Simulation summary

Q: What does harmonic transition-state theory on r²SCAN+rVV10//rev-vdW-DF2 give for the reaction Ir(acac)3* → Ir(CH₃C(O)CC(CH₃)O)(acac)2* + H* on Ir(211) precovered with 4.4 Al per nm² (1.82 nm² cell, acac: acetylacetonate) (remark: the same calculation in rev-vdW-DF2 missed its lab check on clean surfaces' barriers; may be too fast, as any rise to the separated fragments isn't counted)?
A: The log10 of the forward rate constant in s⁻¹ (200 °C) is 11.9, the log10 of the forward rate constant in s⁻¹ (300 °C) is 12.3, the log10 of the forward rate constant in s⁻¹ (400 °C) is 12.6 and the log10 of the reaction probability per collision from the gas (300 °C) is 0.0.

Q: What does DD-PBE0 on HSE06 geometries give for the calcium–hafnium complex (CaAl–HfAl) in corundum (Al₂O₃) (charge +1, spin 1/2, about C1 symmetry, nucleus: Al with 6 O at 1.80 to 2.01 Å, 1.97 Å from the atom with the most spin)?
A: The quadrupole coupling eQVzz/h of ²⁷Al is 4.73 MHz and the net spin on the atom (in its Voronoi cell) is -0.008 electrons.